Calculated properties

HfPo in No. 194, (11$\bar{2}$0) surface plane, 5.6 Å thick layer; PBEsol; vacuum work function 3.74 eV